First-principles data

Zn2PBr (I-42d) / DFT (PBEsol) / shear modulus (Hill average) 19.07 GPa / Young's modulus (Hill average) 50.51 GPa / elastic constant C11 60.38 GPa / elastic constant C12 40.09 GPa / elastic constant C13 39.34 GPa
orthorhombic HgCd3STe3 (Amm2, #38) / Stillinger-Weber (force field) / shear modulus (Hill average) 20.51 GPa / Young's modulus (Hill average) 53.66 GPa / Poisson's ratio (Hill average) 0.308 / longitudinal speed of sound in a polycrystal 3.430 km/s / transverse speed of sound in a polycrystal 1.807 km/s / elastic Debye temperature 190.5 K
InAl4PAs4 (R3m) / SevenNet-l3i5 (machine-learned potential) / shear modulus (Hill average) 29.84 GPa / Young's modulus (Hill average) 77.25 GPa / elastic constant C11 108.1 GPa / elastic constant C12 42.05 GPa / elastic constant C13 36.79 GPa / elastic constant C33 116.5 GPa
TiIr2Ga (I4/mmm) / PET-OMat-S (machine-learned potential) / shear modulus (Hill average) 87.14 GPa / Young's modulus (Hill average) 231.6 GPa / elastic constant C11 307.7 GPa / elastic constant C12 185.7 GPa / elastic constant C13 188.9 GPa / elastic constant C33 289.6 GPa